Calculated properties

r2SCAN gives Sc4Ru3Ga in R-3m a DOS at the Fermi level of 0.49 per eV per atom.

r2SCAN predicts that AuNi<sub>3</sub>La<sub>2</sub>Si<sub>4</sub> in P-4m2 has a DOS at the Fermi level of 0.46 per eV per atom.